Computed values

[r²SCAN] triclinic CaSi₂O₅ (011) surface, terminated by Si over O: surface formation energy = 1.37 J m-2
[HSE06] Tl₃Cu₃Ta₂S₈ in C2, Pb substituting for Tl, site 4c at 0.18 0.51 0.21: donor level (+/0) above E_v = 2.17 eV, donor ionization energy (+/0) = 0.45 eV, acceptor ionization energy (0/−) = 2.24 eV, acceptor level (0/−) below E_c = 0.37 eV
[r2SCAN+rVV10] 3R-NbSe₂, dilute limit of Al doping (remark: it replaces Nb; with a chemical potential of -2.66 eV for the replaced atom): solution energy E_sol (elemental solute reference) = -0.40 eV
[r2SCAN with HSE06 band edges] YWB₄ in Pbam: p-type doping limit above the VBM = -1.66 eV, depth of the n-type pinning level below E_C = -1.12 eV
[r2SCAN+rVV10 with HSE06 band edges] AgInTe₂ in I-42d, Ho substituting for Ag (remark: further charges may be stable; 4f levels left out): double donor level (2+/+) above E_v = 0.96 eV, double donor level (2+/+) below E_c = 0.03 eV, donor level (+/0) above E_v = 0.98 eV, donor ionization energy (+/0) = 0.01 eV
[r2SCAN+rVV10] C2H4O6P2Sn2 in P21/c, (11-1) surface, ending in Sn (out of SnC) over O, O, half a plane of O, P, HO, Sn, H, H2PO2, C (out of SnC) and C, from the bulk band edges: CBM depth below vacuum = 2.47 eV
[r²SCAN] c-In₂O₃, Mo substituting for In adjacent to Zn substituting for In (remark: at or just beyond a band edge in HSE06): donor level (+/0) above E_v = 2.16 eV
[r²SCAN] YNiPb (101) surface in Pnma, terminated by Y over YNiPb: azimuthally averaged tensile surface stress = 0.3 N/m